Ga- and Nb-codoped o-Hf₀.₅Zr₀.₅O₂ (Pca2₁), Ga at 12.5% and Nb at 12.5% of the cation sublattice, stress-free, one quasi-random Hf12Zr12Ga4Nb4O64 cell, single domain, axis 1 the long one and 3 along the polarization as counted from fluorite by LDA (remark: not checked against measurements; functionals disagree widely) → piezoelectric constant e33 -1.89 C/m²
the reaction Ti(CH3CH(CH3)O)2* → Ti(CH3CH(CH3)O)* + CH3CH(CH3)O* on Si-terminated C54-TiSi2(111) by RPBE//rev-vdW-DF2 → activation barrier from the adsorbed reactant 0.13 eV
the aqueous cleavage of the Si-Si bond of SiH2(SiH3)-SiH3 (a cluster model of silicon) by HF with HCl, 3 further explicit waters, etchant at 1 mol/L, its parts already together, direct path with no adduct by ωB97M-V/SMD//B3LYP-D4 (remark: this method missed its lab check) → electronic energy of the transition state relative to the separated reactants (Si-F forms, Si-Si breaks and 3 H transfers) 77.9 kJ/mol, electronic energy of the product complex relative to the separated reactants -115.7 kJ/mol
gaseous RhCp(CO)(NMe3), name: carbonyl(cyclopentadienyl)(trimethylamine)rhodium by binary-encounter-Bethe (BEB) theory on Hartree-Fock orbitals with an ωB97M-V threshold (remark: not checked against measurements; Hartree-Fock's electronic state may differ from DFT's) → electron-impact ionization rate coefficient (Maxwellian electrons, kT = 2 eV) 1.8e-15 m³/s, electron-impact ionization rate coefficient (Maxwellian electrons, kT = 3 eV) 9.2e-15 m³/s, electron-impact ionization rate coefficient (Maxwellian electrons, kT = 5 eV) 4.5e-14 m³/s, electron-impact ionization rate coefficient (Maxwellian electrons, kT = 10 eV) 2.1e-13 m³/s
low-density amorphous InGaZnO₄ (5.53 g/cm³), O atom (bonded to 2 Ga and 2 Zn; 2.51 Å from the defect) at interstitial H (charge -1; as H on metal; nearest metals Zn at 1.7 Å, Ga at 1.8 Å, Zn at 2.2 Å, Ga at 2.9 Å and Ga at 3.1 Å) by HSE06 on r2SCAN geometries (remark: such values missed their lab check; a learned potential made the glass; usually not the lowest form at this charge) → quadrupole coupling C_Q of ¹⁷O 4.43 MHz
gaseous Si(CH2tBu)Cl3, name: trichloro(neopentyl)silane by ωB97X-D3(BJ) → Hirshfeld charge on the Si atom 0.36 e, Hirshfeld charge on the neopentyl ligand -0.03 e, Hirshfeld charge on each Cl atom -0.12 e
polar orthorhombic (Pca21) ZrO2 with La on 12.5% of the cation sites, Ti on 6.25% of the cation sites and compensating vacancies on 3.12% of the O sites, stress-free, one quasi-random Zr26La4Ti2O62 cell, single domain, axis 1 the long one and 3 along the polarization as counted from fluorite by r2SCAN+rVV10 (remark: not checked against measurements; the polar phase is strongly distorted) → elastic constant C44 51 GPa, elastic constant C55 49 GPa, elastic constant C66 64 GPa
step CuCl* + H* ⟶ HCl* + Cu* on the Cu(111) slab by harmonic transition-state theory on optB88-vdW//rev-vdW-DF2 (remark: the same calculation in rev-vdW-DF2 missed its lab check on barriers; only an estimate, as no saddle converged) → log10 of the forward rate constant in s⁻¹ (200 °C, per site at unit coverages) 2.1, log10 of the forward rate constant in s⁻¹ (300 °C, per site at unit coverages) 4.3, log10 of the forward rate constant in s⁻¹ (400 °C, per site at unit coverages) 5.8, log10 of the backward rate constant in s⁻¹ (300 °C, per site at unit coverages) 12.4
bare TiN(100), Hf atom (bonded to 3 N and 5 C, and to N of the surface) of intact adsorbed HfCp(NMe2)3, coverage 0.86 per nm² by PBEsol ΔSCF on r2SCAN+rVV10 geometries (remark: not checked against measurements; less sure for a transition metal in a compound) → core-level Hf 4f7/2 binding-energy shift (relative to Hf bonded to 3 N and 5 C in gaseous HfCp(NMe2)3, after adding the adsorbate-free surface's work function) -1.08 eV
a-SiO₂ (4.1 Si-CH₃/nm²), etch step (*O)2Si(CH3)2 + HF(g) + HF(g) → (*O)2SiF(CH3) + CH4(g) + HF(g) (HF replacing CH3, with a second HF as the proton's relay), at the Si that starts bonded to O at 1.64, O at 1.65, C at 1.84 and C at 1.85 Å, whose 1.85 Å bond breaks, 1.45 nm² cell by HSE06-D3(BJ)//r2SCAN+rVV10 with a CCSD(T) cluster correction (remark: not checked against measurements; one patch of a glass that a learned potential made; one site of one small amorphous model) → co-adsorption energy of both molecules before reaction (negative if bound) -0.75 eV
aqueous-phase scission of the silicon–oxygen bond in Si(OSiH₃)F₂-OSiH₃ (a molecular model for SiO₂) by HCl, 3 further explicit waters, etchant at 1 mol/L, its parts already together, a second alternative to the lowest path found, associative path by LC-ωPBE-D3(BJ)/SMD//B3LYP-D4 (remark: this method missed its lab check) → Gibbs energy barrier at 25 °C (largest rise from the reactants or any minimum reached first) 97.4 kJ/mol
Al (space group Fm3̄m, cubic), substitutional Cu (Al site) at the 1/2⟨110⟩ dislocation of 60° character, Burgers vector 1/2⟨110⟩, line along ⟨110⟩, glide plane (111), one defect per 8.5 Å of line by PBEsol → distance from Cu to its nearest atom (in the bulk) 2.79 Å, Löwdin charge of Cu (in the bulk) 0.82 e
amorphous Al₂O₃ surface with an OH density of 7.2 nm⁻², W(CO)6 adsorbed on a full inhibitor layer of (dimethylamino)trimethylsilane (bound by SiMe3(NMe2) + H* → SiC3H9* + C2H7N; 2.7 per nm²), less one molecule per cell,, 1.11 nm² cell by transition-state theory on rev-vdW-DF2//r2SCAN+rVV10 (remark: not checked against measurements; one patch of a glass that a learned potential made; the slab has a lower form; with estimated vibrations) → Arrhenius activation energy of molecular desorption (250 °C) 0.39 eV, log10 of the rate constant of molecular desorption in s⁻¹ (150 °C) 11.9, log10 of the rate constant of molecular desorption in s⁻¹ (250 °C) 12.8
reaction Co(tmeda)* → Co* + tmeda* on Co/Si-terminated CoSi(100), tmeda: tetramethylethylenediamine by rev-vdW-DF2 (remark: this method missed its lab check; DFT didn't follow the whole path) → activation barrier from the adsorbed reactant 1.31 eV
[Ni(NH₃)₂(H₂O)₄]²⁺ + NH₃ ⇌ [Ni(NH₃)₃(H₂O)₃]²⁺ + H₂O in water by ωB97M-V/SMD//B3LYP-D4 with 12 explicit outer waters (remark: this method missed its lab check; the method's mean absolute error on like measurements is 1.8 log units) → log10 of the binding constant at 25 °C 2.8, standard Gibbs energy of reaction at 25 °C -16.2 kJ/mol
gas-phase dissociative ionization e⁻ + BMe → B + CH3⁺ + 2 e⁻ by CCSD(T)//ωB97X-D3(BJ) (remark: not checked against measurements) → thermochemical threshold energy at 0 K 13.69 eV
reaction MoH2Cp2* → MoH2(Cp)* + (Cp)* on Mo(110) precovered with 1.1 (Cp) per nm², 1.75 nm² cell by harmonic transition-state theory on optB88-vdW//rev-vdW-DF2 (remark: the same calculation in rev-vdW-DF2 missed its lab check on clean surfaces' barriers; the barrier may be far too high, as the path may not begin at the reactant's lowest pose; may be too fast, as any rise to the separated fragments isn't counted) → log10 of the reaction probability per collision from the gas (300 °C, if the layer doesn't block it) 0.0
monoclinic ZrO2 (space group P21/c), Cl on O's site, charge -1, on the O site with 3 Zr at 2.05 to 2.16 Å, atom: Cl with 4 Zr at 2.44 to 3.18 Å and 9 O at 2.64 to 3.10 Å, part of the defect by HSE06 ΔSCF on r2SCAN geometries (remark: such values missed their lab check, which had only other elements) → core-level Cl 2p binding-energy shift (relative to Cl on O's site at charge +1) -0.63 eV
amorphous SiOCN with 11 at.% H (Si₄₀O₄₀N₁₈C₁₀H₁₄ model), one H2O molecule, at one cell's lowest site, centred 2.18 Å from the nearest atom of the undisturbed glass, closest contact O to H 2.04 Å by r2SCAN on r2SCAN+rVV10 geometries (remark: not checked against measurements; the glass is a bond-switching model; for the intact gas, which may also react with the glass) → solution energy (from the free gas, negative if bound) -0.52 eV
amorphous HfO₂ surface with an OH density of 6.7 nm⁻², reaction O-H* + MoO2Cl2 → O-MoO2Cl* + HCl at a full inhibitor layer of (dimethylamino)trimethylsilane (bound by SiMe3(NMe2) + H* → SiC3H9* + C2H7N; 2.5 per nm²), 1.19 nm² cell, gas at 10 Pa by transition-state theory on optB88-vdW//r2SCAN+rVV10 (remark: not checked against measurements; an unconfirmed saddle; one patch of a glass that a learned potential made; with estimated vibrations) → log10 of the net rate per site in s⁻¹, ignoring competing reactions (250 °C) 1.9, log10 of the net rate per site in s⁻¹, ignoring competing reactions (400 °C) 1.3, log10 of the net rate per site in s⁻¹, ignoring competing reactions (550 °C) 1.0
rocksalt-structured AlN with 4.17% of its cation sites taken by Li and 8.33% by Ti, stress-free, one quasi-random Al42Ti4Li2N48 cell by LDA (remark: the same calculation in r2SCAN+rVV10 missed its lab check) → energy relative to the wurtzite phase 104.3 meV per formula unit
Ni₂Al₃ (space group P3̄m1, trigonal), Mg_Ni defect by r2SCAN + defect scattering theory (remark: not checked against measurements) → residual resistivity in the dilute limit (averaged over directions) 7.96 μΩ cm per at.%, residual resistivity in the dilute limit (along a) 6.23 μΩ cm per at.%, residual resistivity in the dilute limit (along c) 11.4 μΩ cm per at.%
a-In-Ga-O (In:Ga = 1:1) containing an H_i defect, 180-atom sample no. 2, Fermi level at the conduction band minimum, against ½H2 by HISS (remark: a learned potential made the glass; the activation energy is too high, to judge by measurements) → lowest formation energy plus long-range migration barrier (charge +1) 0.55 eV
Ga₂O₃ in the amorphous phase, O atom (bonded to 3 Ga; 3.40 Å from the defect) at an O vacancy (charge +2; the missing O was bonded to 4 Ga; nearest metals Ga at 2.1 Å, Ga at 2.2 Å, Ga at 2.3 Å, Ga at 2.4 Å and Ga at 3.3 Å) by r2SCAN (remark: not checked against measurements; a learned potential made the glass; without the cell's charged background, about 0.2 eV higher per unit of positive charge; with the core hole its sign may differ) → initial-state O 1s binding-energy shift (relative to its element's mean in the defect-free film) 0.07 eV, initial-state O 1s binding-energy shift (relative to the same atom without the defect) -0.24 eV
reaction Ir(EtCp)(chd)* → Ir(EtCp)* + chd* on Ir(211) precovered with 1.6 (EtCp) per nm², 1.82 nm² cell, chd: 1,3-cyclohexadiene by harmonic transition-state theory on RPBE//rev-vdW-DF2 (remark: may be too fast, as any rise to the separated fragments isn't counted; the reactant is unbound in this method, so this means little) → log10 of the forward rate constant in s⁻¹ (200 °C) 8.5, log10 of the forward rate constant in s⁻¹ (300 °C) 9.3, log10 of the forward rate constant in s⁻¹ (400 °C) 10.0
AlN (wurtzite), Ca content 16.7% and Zr content 16.7% of cation sites, (0001) film at -1% biaxial strain, one quasi-random Al32Ca8Zr8N48 cell by LDA (remark: not checked against measurements) → lattice constant a 3.252 Å, lattice constant c 5.144 Å
gas-phase ion-pair formation e⁻ + HCOOMe → CH3OCO⁺ + H⁻ + e⁻, parent molecule: methyl formate by ωB97M-V//ωB97X-D3(BJ) (remark: not checked against measurements) → thermochemical threshold energy at 0 K 10.77 eV
uncovered (111) face of CoSi₂ with a terminal silicon–cobalt–silicon trilayer, Pt atom (bonded to 8 C) of intact adsorbed Pt(MeCp)Me3, coverage 0.91 per nm² by RPBE ΔSCF on r2SCAN+rVV10 geometries (remark: not checked against measurements; a charge-transfer final state, so the main line may lie higher; less sure for a transition metal in a compound) → core-level Pt 4f7/2 binding-energy shift (relative to Pt bonded to 8 C in gaseous Pt(MeCp)Me3, after adding the adsorbate-free surface's work function) -0.31 eV
near-interfacial H_i defect in an a-HfO₂/a-InGaZnO₄ stack, 5.4 Å into the amorphous InGaZnO4 from interface 2, bonded to 1 O at charge +1, bonded to 1 O at charge -1 by HSE06 (remark: one site in one model; the H stays a proton, with its electrons on the stack's own atoms; its depth differs with its charge; this method missed its lab check) → effective correlation energy U (charge 0) -1.80 eV
Cl atom loss from gaseous SiCl₂(PH₃) to form SiCl(PH₃) by CCSD(T)//ωB97X-D3(BJ) (remark: not checked against measurements) → bond dissociation energy at 0 K 4.11 eV
elementary step CH₃NC(CH₃)NC* + O* → CH₂NC(CH₃)NC* + OH* on Ru(101̄5) by optB88-vdW//rev-vdW-DF2 (remark: not checked against measurements) → reaction energy (each species adsorbed separately) 0.05 eV
gas-phase reaction MoOCl4 + H2 → Mo(O)HCl3 + HCl by ωB97M-V//PBE0-D3(BJ) (remark: not checked against measurements) → reaction enthalpy at 298 K 32.7 kJ/mol, Gibbs energy of reaction at 298 K and 1 bar 20 kJ/mol, Gibbs energy of reaction at 500 K and 1 bar 12 kJ/mol, Gibbs energy of reaction at 700 K and 1 bar 5 kJ/mol